Hf at the Σ17 (410)[001] symmetric tilt grain boundary in fcc Cu, most stable site, one solute atom per 0.79 nm²
functional: r²SCAN
shortest Hf-Cu distance from the solute: 2.70 Å
Bader charge of the Hf solute: 1.70 e
Voronoi volume of the Hf solute: 15.5 Å³